First-principles data

compound; case; functional; remark; formation energy [eV]
Pt2Se3Te; neutral vacant Pt site (VPt) (next to 5 Se and 1 Te) in a sheet, 24-atom supercell, referenced to the pure elements; rVV10; doubtful: the cell, or its vacuum, may be too small for this result; 2.6